DFT results

At the r2SCAN level, Fe4Pt [I4/m] shows a magnetic moment of 2.38 μB/atom.
According to r²SCAN0, Ba2LaTaO6 [C2/m] has a theoretical direct gap E_g^dir of 6.35 eV, a mass density of 7.17 g/cm³ and a decomposition energy ΔE_d (compound minus competing phases) of -32 meV atom⁻¹.
At the a fit to the RPA's screening (on r²SCAN's bands) level, GaSiAs [Imm2] shows an inverse screening length of 1.21 Å⁻¹.
According to r2SCAN, Y2TiN3 [I4/mmm] has a theoretical bandgap of 0.00 eV.
According to derived from AMSET without the carriers' screening of phonons (r²SCAN's bands fitted to HSE06's, with spin-orbit coupling), and from the phonons' Boltzmann equation (r²SCAN+rVV10), CdInSbTe [R3m] has a maximum p-type thermoelectric figure of merit at 600 K (κ_L scaled from 300 K) of 0.333.
At the r2SCAN level, the (110) face of Sc2IrIn [Fm-3m] shows a surface energy γ of 1.10 J/m^2.
According to r2SCAN, the (021) face of ScPdZn [Cmcm] has a surface energy γ of 1.46 J/m^2.
According to rev-vdW-DF2, Li5NCl2 [R-3m] has a magnetic moment of 0.00 μB/atom.
At the r²SCAN+rVV10 level, InZr2Se4 [P2/m] shows a transport spin polarisation P_t (negative for minority spin) of 0.00 %, an rms electron velocity at the Fermi level of 4.75 10⁵ m/s, a minimum directional plasma frequency of 1.44 eV, a ρλ product of 31.2 10⁻¹⁶ Ω m², a product of bulk resistivity and mean free path along the most favourable axis of 20.7 10⁻¹⁶ Ω m² and a ρλ along the worst axis of 116.6 10⁻¹⁶ Ω m².
According to r2SCAN, CuZn2AlSe4 [I-4] has a heat of formation of -0.80 eV atom⁻¹.
According to r2SCAN, CdBeSe2 [Pna21] has an optical dielectric constant calculated with r2SCAN of 6.08.
At the r2SCAN level, LaYO2 [R-3m] shows a mean atomic volume of 21.0 Å³/atom.